Simulation summary

Sr2GaSiP [P21/m] | r2SCAN+rVV10 | root-mean-square displacement of Sr along one axis at 298 K: 0.112 Å | root-mean-square displacement of Ga along one axis at 298 K: 0.103 Å | root-mean-square displacement of Si along one axis at 298 K: 0.109 Å | root-mean-square displacement of P along one axis at 298 K: 0.102 Å
Al2F2O8P2Sr [P2_12_12_1], for T = 600 K | r2SCAN | grain-interior phonon thermal conductivity parallel to a at 100 nm grain size: 2.7 W/mK | κ_L ∥ b (within one 100 nm grain): 1.5 W/mK | c-axis κ_ph within one 100 nm crystallite: 1.5 W/mK
C12H4F6 [C2/c] | r2SCAN+rVV10 | mass-specific isochoric heat capacity at 298 K: 0.951 J g⁻¹ K⁻¹
CdF6Pd [R-3], electron carriers | r2SCAN + spin-orbit coupling | peak thermoelectric power factor per relaxation time at room temperature: 22 ×10¹⁰ W/(m K² s) | peak thermoelectric power factor per relaxation time at 600 K: 30 ×10¹⁰ W/(m K² s) | peak thermoelectric power factor per relaxation time at 900 K: 31 ×10¹⁰ W/(m K² s)